DFT results

formula  symmetry  functional  computed smallest valence-to-conduction band gap at the same k-point [eV]
monoclinic Pb₃ZrTi₂O₉  Cm  hybrid DFT (HSE06)  3.867